Formula  Case  Functional  Remark  Result
AlInSe3 quintuple layer of α-In2Se3 type (Se-In-Se-Al-Se from the top)  the polar form is the one with its fourfold metal below, lowest form kept from a search in a 2×2 cell, on the polar form's lattice, space group Cm  r²SCAN+rVV10  not checked against measurements; only roughly relaxed, and may have returned to the polar or another known form  E − E_polar 65.00 meV per 5-atom cell; magnitude of the dipole potential step across it 0.07 V; thickness between the outermost atomic planes 6.97 Å
α-In2Se3-type AlInSeTe2 monolayer, atomic planes Te/Al/Se/In/Te from bottom to top  reversed form, fourfold metal above, in the cell of the polar form with fourfold metal below  DFT-LDA  not checked against measurements; the gap closes away from the polar form, so it's sensitive to the k-mesh  E − E_polar 116.20 meV per 5-atom cell
Ga2Se3 monolayer (α-In2Se3 prototype)  at +4% biaxial strain, in a form with both metals fourfold, on the polar form's lattice  DFT (r2SCAN)  not checked against measurements  E − E_polar -67.85 meV per 5-atom cell
monolayer Al2SeTe2 in the α-In2Se3 structure with atomic sequence Se–Al–Te–Al–Te from bottom to top  also polar but AbBaC-stacked, relaxed at its own lattice parameter, the polar form meaning the one with its fourfold metal underneath  DFT (r2SCAN)  not checked against measurements  E − E_polar -9.68 meV per 5-atom cell
α-In2Se3-type monolayer of Ga2SeTe2 (Te-Ga-Se-Ga-Te from the bottom)  in a form with both metals fourfold, on the polar form's lattice  DFT (r2SCAN)  not checked against measurements; the gap closes away from the polar form, so it's sensitive to the k-mesh; the polar form is unstable  E − E_polar -135.68 meV per 5-atom cell
AlGaTe3 quintuple layer of α-In2Se3 type (Te-Ga-Te-Al-Te from the top)  the polar form is the one with its fourfold metal below, in a form with one fourfold metal, as in the reversed form, but sheared, on its own relaxed lattice  DFT (PBEsol)  not checked against measurements; rough, as the gap is nearly or fully closed; the gap closes away from the polar form, so it's sensitive to the k-mesh; the polar form is unstable  E − E_polar -257.41 meV per 5-atom cell
α-In2Se3-type monolayer of Ga2Se2Te (Se-Ga-Te-Ga-Se from the bottom)  in a form that is polar, but stacked as AbBaC, on the polar form's lattice  r²SCAN+rVV10  not checked against measurements; rough, as the gap is nearly or fully closed; the gap closes away from the polar form, so it's sensitive to the k-mesh; the polar form is unstable  E − E_polar -0.87 meV per 5-atom cell
α-In2Se3-type monolayer of Al2Se2Te (Se-Al-Te-Al-Se from the bottom)  with sixfold metals and the middle anion centred (AbCaB), on the polar form's lattice  HSE06 on r²SCAN+rVV10 geometries  not checked against measurements  E − E_polar 113.57 meV per 5-atom cell
Ga2O3 monolayer (α-In2Se3 prototype)  in a form that is polar, but stacked as AbBaC, on its own relaxed lattice  DFT (r2SCAN)  not checked against measurements  E − E_polar 2.26 meV per 5-atom cell
In2O3 monolayer (α-In2Se3 prototype)  in a form with sixfold metals and the middle anion centred (AbCaB), on its own relaxed lattice  DFT (r2SCAN)  not checked against measurements  E − E_polar -352.08 meV per 5-atom cell
an α-In2Se3-type monolayer of AlGaSeTe2 (Te-Al-Se-Ga-Te from the bottom)  the polar form is the one with its fourfold metal below, in a form with both metals fourfold, on its own relaxed lattice  r²SCAN+rVV10  not checked against measurements; the gap closes away from the polar form, so it's sensitive to the k-mesh; the polar form is unstable  E − E_polar -181.72 meV per 5-atom cell
α-In2Se3-type monolayer of In2SSe2 (Se-In-S-In-Se from the bottom)  in a form that is polar, but stacked as AbBaC, on its own relaxed lattice  DFT (PBEsol)  not checked against measurements  E − E_polar 9.95 meV per 5-atom cell